Computed values

Calculations on the band of the O-H stretch of OH bonded to Hf (the 2nd highest in wavenumber of 3 such; one mode per cell) at the reacting site before the step Hf-O-H* + GaMe3 → Hf-O-GaMe2* + CH4 (earlier: HfCl4 binds at O-H and loses Cl as HCl, then H2O replaces the grafted group's Cl with OH, releasing HCl (three times)) on OH-terminated α-cristobalite SiO₂(101) with 4.9 single Si-OH groups per nm² (1.6 nm² surface cell) with DFT-PBEsol (remark: not checked against measurements) yield an IIR per cell (E ⊥ surface) of 0.8 km/mol.